rVV10 run on TaBS (R-3m) finished: atomic volume = 14.3 A^3/atom
HSE06+BSE run on BSeCl (Amm2), -1% [010] uniaxial strain finished: binding energy Eb of the lowest-energy direct exciton = 0.974 eV, E_opt (first bright exciton) = 1.923 eV
r2SCAN run on anatase titania, +0.75% [100] uniaxial strain finished: low-frequency dielectric constant = 49.9; vs lab value: unstrained TiO2 (anatase, I41/amd): static permittivity = 31 (298 K, at 1 MHz)
PBEsol run on SrLi2GeS2Se2 (C2), under biaxial strain of -1% in the (001) plane finished: min. optical phonon freq. at Γ (imag. as negative) = 81.06 cm⁻¹, one-third of the trace of the high-frequency dielectric tensor = 5.730, zero-frequency electronic refractive index (directional average) = 2.394
r2SCAN run on Au4MnCu (P2/m) finished: atomic volume = 16.2 A^3/atom
r2SCAN run on L12 Ni3Sn (Pm-3m), -0.8% uniaxial strain along [001] (remark: without LO-TO splitting) finished: highest phonon wavenumber at q = 0 (without LO–TO splitting) = 264 cm⁻¹
HSE06 run on Y4AsP2Se (P2/m) finished: average DOS within approximately ±0.2 eV of the Fermi level = 0.197 states/eV per atom, arithmetic mean of the Voigt and Reuss shear moduli = 61.12 GPa, VRH Young's modulus = 148.7 GPa, Voigt-Reuss-Hill Poisson ratio ν_VRH = 0.217, polycrystalline P-wave velocity = 5.768 km s⁻¹, transverse elastic wave velocity in the polycrystal = 3.469 km s⁻¹
LDA run on tin monophosphide (SnP) (R3m) finished: atomic volume = 25.0 A^3/atom
r2SCAN run on TiVSn2O8 (Immm) finished: atomic volume = 11.1 A^3/atom
SOGGA run on Zn3In (I4/mmm), constrained to the Pd3In lattice finished: computed band gap = 0.00 eV
N12 run on Al4P3Sb (I-42m), on the lattice of Ga4P3Sb finished: computed band gap = 1.12 eV
PBEsol+DMFT run on VSb2 (I4/mcm), on the lattice of FeSb2 finished: largest persistent d-electron local moment in the paramagnet = 0.551 Bohr magnetons, largest unscreened (instantaneous) d-shell local moment = 1.982 Bohr magnetons, quasiparticle mass renormalisation = 1.449
PBEsol run on CsRbBr2 (P4/mmm) (remark: without LO-TO splitting) finished: highest phonon wavenumber at q = 0 (without LO–TO splitting) = 94 cm⁻¹
HSE06+D3(BJ) run on BiSbSe2Te (P21/m), at p = 1 GPa finished: atomic volume = 27.4 A^3/atom
PET-MAD-S 1.6 (machine-learned potential) run on TaV5C3 (R3) finished: min. optical phonon freq. at Γ (imag. as negative) = 172.4 cm⁻¹
GAM run on HfPdAgAl (F-43m), at p = 20 GPa finished: atomic volume = 15.5 A^3/atom
HSE06 run on AgCuBr6 (R-3) (remark: without LO-TO splitting) finished: highest phonon wavenumber at q = 0 (without LO–TO splitting) = 196 cm⁻¹
SevenNet-l3i5 (machine-learned potential) run on In5AlP4Sb2 (P3m1), -0.75% [1-100] uniaxial strain finished: atomic volume = 28.4 A^3/atom
r2SCAN run on HfNb3CN3 (Amm2) finished: ΔHf = -1.24 eV/atom
r2SCAN run on Ta2AlGaB2 (Pm) finished: atomic volume = 12.4 A^3/atom
r2SCAN run on Sr3MgO (Pm-3m) finished: electron-phonon resistivity at 300 K = 43.0 uOhm cm
rVV10 run on CdN2F2 (C2/m) finished: atomic volume = 16.2 A^3/atom
DD-r²SCANH run on CsInSe2 (I-4m2), constrained to the CsInTe2 lattice finished: computed direct band gap = 1.783 eV
r2SCAN run on YHOSe (P21/m) finished: atomic volume = 16.8 A^3/atom
DD-r²SCANH run on Zn2Al2O5 (Ima2) finished: computed band gap = 5.34 eV
PBEsol run on tantala (Ta2O5) (Pmmn), +3% [010] uniaxial strain finished: strain energy = 9.211 meV/atom, uniaxial stress σ (positive in tension) = 7.155 GPa
LDA run on CsAuC2 (P4/mmm) finished: atomic volume = 27.2 A^3/atom
PBEsol run on CaAl2O4 (Fd-3m) (remark: without LO-TO splitting) finished: highest phonon wavenumber at q = 0 (without LO–TO splitting) = 750 cm⁻¹
LDA run on Sc2SiGeSe6 (R3) finished: computed direct band gap = 1.159 eV
r²SCAN+rVV10 run on Ge3S4Se2 (P3m1) (remark: without LO-TO splitting) finished: highest phonon wavenumber at q = 0 (without LO–TO splitting) = 396 cm⁻¹
LAK run on GeSi10C (P3m1) finished: atomic volume = 19.1 A^3/atom
HSE06 run on CsTlSe (P4/nmm) finished: atomic volume = 39.5 A^3/atom